Computed values

## thermal ALD of Pt on Pt(111) from PtF6, then CH3CH(CH3)OH, doses: 10 Pa for 2 s then 100 Pa for 10 s, with 5 s purges
a mean-field microkinetic model on optB88-vdW//rev-vdW-DF2 (worse than guessing on published processes) results
remark: this model missed its lab check; etching, with solid C favoured; that may be false, as this functional puts deposition too far uphill
net Pt loading per cycle at T = 400 °C: -2.6 atoms/nm²